formula; space group; system; functional; remark; result; measured
NbMoSSe3; P3m1; As substituting for S, 1 in 4; GFN1-xTB (tight binding); doubtful: it relaxed to a cell whose proportions differ from the given one's by over 8%; DOS near E_F (about ±0.4 eV) 0.582 states/eV per atom; -
(010) tungsten diphosphide surface; Cmc2₁; 16.7 Å film; SevenNet-l3i5 (machine-learned potential); -; surface energy γ 0.79 J/m²; -
ordered AlSb₀.₅As₀.₅; P4̄m2; -; PET-OMat-S (machine-learned potential); -; C44 41.97 GPa; -
ordered Ge₀.₇₅Sn₀.₂₅; P3̄m1; -; PBE; -; calculated energy gap 0.00 eV; -
(001) rock salt zinc monoxide surface; Fm3̄m; 12.8 Å film; PBE; -; EA 4.29 eV; ZnO (P63mc): electron affinity 4.17 eV
manganese monosulfide; R3̄m; Se_{S}, 1 in 14; r2SCAN; -; "calculated largest gap near E_F 1.381 eV; calculated occupied-unoccupied gap 1.381 eV"; -
β-Cu2HgI4; I-42m; (101) surface, 5.6 Å film; PBE; -; EA 4.08 eV; -
FeTi; Pm-3m; -; PBE; -; B_0 197 GPa; -
(112̄0) Al₂GaAs₂P surface; P3m1; 4.0 Å film; HSE06@PBE; -; calculated lowest direct band-gap energy E_dir 2.816 eV; -
Cd₂ZnTe₃ (cadmium zinc telluride); C2; -; PBEsol; -; cell volume per atom 31.9 Å³/atom; -
(110) GeNiSi surface; F4̄3m; 9.9 Å film; PBE; -; surface energy γ 0.92 J/m²; -
NaRuO2; R-3m; -; r2SCAN; -; net magnetization 0.25 μ_B/atom; -
Na₂Ag₃Cl₅ (sodium silver chloride); C2/m; (010) surface, 3.9 Å film; PBE+D3; -; calculated lowest direct band-gap energy E_dir 3.076 eV; -
(112̄0) ordered Sc₀.₇₅Al₀.₂₅N surface; R3̄m; 4.7 Å film; PBE; -; EA 3.35 eV; -
(001) iron monoboride surface; Cmcm; 8.9 Å film; r2SCAN; doubtful: it includes the strain energy of another functional's geometry; surface energy γ 3.08 J/m²; -
Na2TaNbO6; R-3; neutral Na-on-Ta antisite, 40-atom cell; B3LYP; -; "calculated largest gap near E_F 2.286 eV; calculated occupied-unoccupied gap 0.000 eV; total magnetization of the cell 4 μ_B; largest local spin magnetic moment μ_spin 0.427 μ_B"; -
(010) monoclinic zirconium oxide surface; P2₁/c; 10.5 Å film; PBE; -; ionization potential 3.62 eV; -
(101̄1) boron subphosphide surface; R3̄m; 9.5 Å film; PBE; -; electron work function 5.78 eV; -
NiB; Cmcm; neutral B vacancy, 24-atom cell, B-rich; rev-vdW-DF2; doubtful: it includes the strain energy of another functional's geometry; ΔE_f 0.05 eV; -
Al2PSb; P3m1; (11-20) surface, 8.2 Å film; PBE+D3(BJ); -; calculated energy gap 1.27 eV; -
(110) zinc blende tantalum(IV) carbide surface; -; 13.6 Å film; r2SCAN; -; surface energy γ 2.38 J/m²; TaC (phase not stated): mean surface energy 1.29 J/m² (1373 K)
quartz (silicon(IV) oxide); P3₂21; (0001) surface, 16.3 Å film; r2SCAN; -; EA 4.15 eV; SiO2 (amorphous): electron affinity 0.9 eV (298 K)
ordered Hf₀.₅Zr₀.₅S₂; P3̄m1; V_{S}⁰ (next to 3 Hf), 24-atom cell, from the pure elements; SCAN; doubtful: it includes the strain energy of another functional's geometry; ΔE_f 4.30 eV; -
ordered In₀.₅Ga₀.₅O; P3m1; 2D sheet, 2 layers; PBE+D3(BJ); -; "mean distance to the closest neighbouring atom 1.984 Å; distance between the outermost atomic planes 11.15 Å; average layer-to-layer distance 7.299 Å"; -
AgCuIn6; C2/m; (110) surface, 11.7 Å film; PBE; -; electron work function 3.85 eV; -
TiHfSe₂Te₂; Pm; Sb_{Te} (next to 1 Hf and 2 Ti), 1 in 8; r²SCAN+D3(BJ); -; DOS near E_F (about ±0.4 eV) 0.284 states/eV per atom; -
CuZr₂ intermetallic; I4/mmm; (001) surface, 16.6 Å film; EAM (force field); -; surface energy γ 1.30 J/m²; -
NiCuAl2; P4/mmm; (110) surface, 4.1 Å film; r2SCAN; -; DOS near E_F (about ±0.2 eV) 0.353 states/eV per atom; -
Th₂Al₅Pt intermetallic; Amm2; -; PBEsol; -; "isotropic aggregate V_S 2.042 km/s; Debye temperature from elastic constants 250.2 K"; -
Ga3Al2As5; Imm2; -; LDA; doubtful: it includes the strain energy of another functional's geometry; E_f -0.37 eV per atom; -
LaLu₃Te₁₂ (lanthanum lutetium telluride); -; 2D sheet; SevenNet-0 (machine-learned potential); doubtful: the cell and its end members may not have kept one structure; ΔE_mix vs. isostructural 2D LaTe₃ and 2D LuTe₃ 5.538 meV per atom; -
(112̄0) ordered Hg₀.₅Zn₀.₅O surface; P3m1; 6.8 Å film; PBEsol; doubtful: it includes the strain energy of another functional's geometry; surface energy γ 0.41 J/m²; -